PET-OMat-S+D3(BJ) (machine-learned potential) run on CsKMg2As2 [P4mm] (remark: without LO-TO splitting) finished: highest phonon wavenumber at q = 0 (without LO–TO splitting) = 291 cm⁻¹
HSE06 run on Au6LiAg [Cmmm] finished: average volume per atom = 17.1 Å3/atom
GAM run on In3Al2P2Sb3 [R3m] finished: wavenumber of the lowest-lying optical phonon at the Brillouin zone centre (negative if imaginary) = 29.27 cm⁻¹
HISS run on SrAg2P2 [I4/mmm] finished: calculated energy gap = 0.00 eV
PET-OMat-S (machine-learned potential) run on Sr2IrRuFe2Si4 [C222] finished: formation energy = -0.56 eV per atom
r2SCAN run on Ca3CdO4 [Pmmm] finished: static k value = 14.8
Stillinger-Weber (force field) run on Hg5STe4 [Imm2] (remark: without LO-TO splitting) finished: highest phonon wavenumber at q = 0 (without LO–TO splitting) = 326 cm⁻¹
rVV10 run on Hf2N2AtBr [C2/c] finished: average volume per atom = 24.0 Å3/atom
r2SCAN run on In3Se2S2 [C2/m], (001) biaxial strain, ε = -1.5% (remark: without LO-TO splitting) finished: highest phonon wavenumber at q = 0 (without LO–TO splitting) = 235 cm⁻¹
rev-vdW-DF2 run on MgV2S4 [C2/m] finished: electronic density of states near the Fermi level (within about 0.2 eV) = 0.553 states/eV per atom
BEEF-vdW run on HfCoGe [P4/nmm] finished: calculated energy gap = 0.00 eV
HSE06 run on AuNi7 [Fm-3m] finished: electronic density of states near the Fermi level (within about 0.2 eV) = 0.213 states/eV per atom, spin polarisation of the electronic states near the Fermi level = 16.27 %, largest atomic spin magnetic moment = 1.188 μ_B